Simulation summary

When Si–C acid hydrolysis by H₃O⁺(aq) in SiC or SiCO modeled as a Si(OH)₃-C(SiH₃)₃ cluster (explicit solvation by 3 further H2O, 1 mol dm⁻³ etchant, by an associative mechanism) is calculated with PBE0-D3(BJ)/SMD//B3LYP-D4 (remark: this method missed its lab check; a structure keeps a stray imaginary mode; probably too high, as the hydronium must stay beside the bond), the Gibbs energy of the intermediate relative to the separated reactants (adduct, 25 °C) is 91.3 kJ/mol.

When NH₃-assisted hydrolysis of the Ga–As bond in the GaAs cluster model Ga(OH)₂(H₂O)-AsH₂ in aqueous solution (1 M etchant, +3 explicit H2O, hydrolytic cleavage) is calculated with r²SCAN-D4/SMD//B3LYP-D4 (remark: this method missed its lab check; a structure keeps a stray imaginary mode; includes the metal's uptake of water; the metal may hold too few waters), the Gibbs energy of the intermediate relative to the separated reactants (with the bond whole and no new group other than water on the metal, 25 °C) is 32.8 kJ/mol.

When HBr attack on an In(OH)₂(H₂O)-OIn(OH)₂(H₂O) cluster representing In₂O₃ with In–O bond rupture in aqueous medium (with 3 extra waters treated explicitly, 1 mol L⁻¹ preassembled etchant, metal first coordinates the incoming group) is calculated with r²SCAN-D4/SMD//B3LYP-D4 (remark: this method missed its lab check; a structure keeps a stray imaginary mode; includes the metal's uptake of water; the metal may hold too few waters; forms with a further bridge, which can be much lower, were left out), the Gibbs energy of the intermediate relative to the separated reactants (with the bond whole and a new group other than water on the metal, 25 °C) is -124.0 kJ/mol.